Computed values

At the DFT-r2SCAN level, a (112)-oriented surface of Zn₁₅SnGe₁₆As₈P₂₄ [P1] shows a γ_surf of 0.75 J/m².

At the DFT-r2SCAN level, the (001) surface of K2PdO2 [Immm] shows a γ_surf of 0.46 J/m².